With rev-vdW-DF2, we obtain for monoclinic ordered Cd₀.₂₅Hg₀.₇₅O (Pm) (remark: doubtful: the cell and its end members may not have kept one structure) a ΔE_mix vs. Pnma HgO and Pnma CdO of 35.91 meV/atom.
Calculations on orthorhombic ordered Cd₀.₈₇₅Hg₀.₁₂₅O (Cmmm) with HSE06+D3(BJ) (remark: doubtful: it includes the strain energy of another functional's geometry) yield a ΔE_mix vs. Pnma HgO and Pnma CdO of 21.09 meV/atom.